Computed values

1. Mg1 O4 V2 (I41/amd, No. 141), substitutional Co impurity at the vanadium site, 1 in every 8 substituted: PBEsol energy of substitution 3.05 eV